When monoclinic KNaBe$_{2}$F$_{6}$ (Cm, No. 8) is calculated with r²SCAN+rVV10, the net magnetization is 0.00 μB per atom.
When Hf3Ru2RhSn3 (P-62m) is calculated with r2SCAN meta-GGA, the net magnetization is 0.00 μB per atom.